| Crystal | System | Method | Remark | Result |
|---|---|---|---|---|
| zinc-blende ZnS(110), with one H2S for each top Zn, a third of them split into SH and H | surface S atom (bonded to Zn, and to Mo of the adsorbate; accepting 2 H bonds from S; 0.2 Å below the adsorbate-free surface's top heavy atom) beside the adsorbed product of the step S-H* + MoO2Cl2 → S-MoO2Cl* + HCl, coverage 0.82 per nm² | r²SCAN ΔSCF on r²SCAN+rVV10 geometries | its lab check passed, but had no case like this; the surface is metastable, as it has a lower form; the product may have lower forms | core-level S 2p3/2 binding energy (from the vacuum level of the adsorbate-free surface, calibrated to one measured line) 166.64 eV; core-level S 2p3/2 binding-energy shift (relative to the substrate's own line) 0.27 eV; initial-state part of the S 2p3/2 shift (relative to the substrate's own line) 0.04 eV; final-state (screening) part of the S 2p3/2 shift (relative to the substrate's own line) 0.23 eV |
| hydroxyl-covered monoclinic HfO2(-111) with OH densities of 2.3 nm⁻² (terminal) and 2.3 nm⁻² (bridging) | S atom (bonded to H and C, and to Hf of the surface; donating an H bond to O) of intact adsorbed BuSH, surface concentration Γ = 0.76 nm⁻² | r²SCAN ΔSCF on r²SCAN+rVV10 geometries | its lab check passed, but had no case like this | core-level S 2p3/2 binding energy (from the vacuum level of the adsorbate-free surface, calibrated to one measured line) 168.23 eV |
| Ru(0001), with a quarter layer of O in hcp hollows (2×2) | S atom (bonded to C, and to 2 Ru of the surface) of intact adsorbed COS, coverage 0.99 per nm² | RPBE ΔSCF on r²SCAN+rVV10 geometries | its lab check passed, but had no case like this; partly dissociated, with a bond stretched by over 18%; at best metastable, as a reacted form is lower | core-level S 2p3/2 binding energy (from the Fermi level, calibrated to one measured line) 162.09 eV |
| OH-terminated α-cristobalite SiO2(101) bearing 4.9 single Si–OH groups per square nanometer | S atom (bonded to O and Si of the surface) of adsorbed atomic S, surface concentration Γ = 0.61 nm⁻² | HSE06 ΔSCF on r²SCAN+rVV10 geometries | its lab check passed, but had no case like this; at best metastable, as a reacted form is lower; a bond of the surface opens | core-level S 2p3/2 binding energy (from the vacuum level of the adsorbate-free surface, calibrated to one measured line) 169.66 eV |
| bare Ir(111) | S atom (in F3S; bonded to 3 F, and to Ir of the surface) of reacted SF6 (split into F3S (on Ir) and 3 × F (on Ir)), coverage 0.98 per nm² | RPBE ΔSCF on r²SCAN+rVV10 geometries | its lab check passed, but had no case like this; other products may be lower | core-level S 2p3/2 binding energy (from the Fermi level, calibrated to one measured line) 167.86 eV |
| ZrO2(-111) (monoclinic, hydroxylated, bridging OH at 4.5 nm⁻²) | S atom (in CH3O3S; bonded to 3 O and C) of reacted MeSO3H (split into CH3O3S (on Zr) and H (on O)), surface concentration Γ = 0.75 nm⁻² | PBEsol ΔSCF on r²SCAN+rVV10 geometries | its lab check passed, but had no case like this; other products may be lower | core-level S 2p3/2 binding energy (from the vacuum level of the adsorbate-free surface, calibrated to one measured line) 173.22 eV |
| Mo(110), with half a layer of O in threefold hollows (2×1) | S atom (in CH3S; bonded to C, and to 3 Mo of the surface) of reacted MeSH (split into CH3S (on Mo) and H (on Mo)), coverage 0.89 per nm² | RPBE ΔSCF on r²SCAN+rVV10 geometries | its lab check passed, but had no case like this; other products may be lower | core-level S 2p3/2 binding energy (from the Fermi level, calibrated to one measured line) 162.37 eV |
| clean RuAl(110) | S atom (bonded to C, and to Ru and Al of the surface) of intact adsorbed COS, surface concentration Γ = 1.00 nm⁻² | RPBE ΔSCF on r²SCAN+rVV10 geometries | its lab check passed, but had no case like this; at best metastable, as a reacted form is lower | core-level S 2p3/2 binding energy (from the Fermi level, calibrated to one measured line) 161.74 eV |
| Si(100)-(2×1), with one OH and one H on each dimer, and every OH on the same side of the row | S atom (in F4S, which has no bond to the surface; bonded to 4 F) of reacted SF6 (split into F4S (with no bond to the surface) and 2 × F (on Si)), coverage 0.85 per nm² | r²SCAN ΔSCF on r²SCAN+rVV10 geometries | its lab check passed, but had no case like this; other products may be lower; less sure, as electrons probably drifted into a level that the hole pulls down; a charge-transfer final state, so the main line may lie higher | core-level S 2p3/2 binding energy (from the vacuum level of the adsorbate-free surface, calibrated to one measured line) 173.66 eV |